crystal & method & remark & result \\
\hline
GaAs0.25Sb0.75/In0.0625Al0.9375As on In0.275Al0.725As(001) & HSE06 + SOC & - & CBO (In$_{0.0625}$Al$_{0.9375}$As relative to GaAs$_{0.25}$Sb$_{0.75}$) -0.108 eV; VBO (GaAs$_{0.25}$Sb$_{0.75}$ relative to In$_{0.0625}$Al$_{0.9375}$As) 1.25 eV; calculated bandgap of GaAs$_{0.25}$Sb$_{0.75}$ 0.696 eV; calculated bandgap of In$_{0.0625}$Al$_{0.9375}$As 1.84 eV \\
P4/mmm BaNb4O6(001) on C2/m Ni3Sn4(001) & r²SCAN+rVV10 & - & work of interfacial separation 1.19 J m⁻²; minimum atom–atom distance between film and substrate 2.13 angstrom; Φ(BaNb$_{4}$O$_{6}$) − Φ(Ni$_{3}$Sn$_{4}$) -1.65 eV \\
hexagonal GaN (11$\bar{2}$0) deposited on MgTiO$_{3}$ (01$\bar{1}$2) & r²SCAN+rVV10 with HSE06 band edges & - & VBO (GaN relative to MgTiO$_{3}$) 1.78 eV; CBO (GaN relative to MgTiO$_{3}$) -0.287 eV \\
Fm-3m Pt(100) on I4/mmm Ba2SnO4(001) & r²SCAN+rVV10 & this method failed a lab check: work of separation & work of interfacial separation 1.22 J m⁻² \\
trigonal GeO$_{2}$ (10$\bar{1}$1)/cubic CuI (110) stack & r²SCAN+rVV10 & - & work of interfacial separation 0.285 J m⁻²; minimum atom–atom distance between film and substrate 1.95 angstrom; dipole-induced potential shift at the interface 1.40 eV \\
MoTeS/PtTeSe bilayer & r²SCAN+rVV10 with HSE06 band edges & - & CBO (MoTeS relative to PtTeSe) -0.179 eV \\
MoCu$_{2}$Se$_{4}$ in bilayer form & r²SCAN+rVV10 & - & normal stiffness K$_{n}$ 56.4 GPa/nm; interfacial shear stiffness 22.9 GPa/nm; interlayer gap between outermost atomic planes 2.57 angstrom \\
PtTeSe on MoSSe & r²SCAN+rVV10 & - & binding energy per unit area 16.3 meV Å⁻²; interlayer distance d 3.46 angstrom; interface dipole (ID) 0.124 eV \\
Pbam PbZrO3(001) on P4/nmm Ba2OTe(001) & r²SCAN+rVV10 with HSE06 band edges & - & VBO (PbZrO$_{3}$ relative to Ba$_{2}$OTe) -1.29 eV; CBO (PbZrO$_{3}$ relative to Ba$_{2}$OTe) -0.171 eV \\
Fm-3m NaF(100) on Pnma SrZnO2(100), fit 2 & r²SCAN+rVV10 & - & work of interfacial separation 0.586 J m⁻²; minimum atom–atom distance between film and substrate 1.98 angstrom; dipole-induced potential shift at the interface -0.237 eV \\
Sr (10$\bar{1}$0)/SrS (100) stack & r²SCAN+rVV10 & - & minimum atom–atom distance between film and substrate 2.97 angstrom; dipole-induced potential shift at the interface 0.678 eV \\
trigonal SiO$_{2}$ (01$\bar{1}$1) deposited on CdO (100) & r²SCAN+rVV10 with HSE06 band edges & - & VBO (SiO$_{2}$ relative to CdO) -2.06 eV; CBO (SiO$_{2}$ relative to CdO) 4.92 eV \\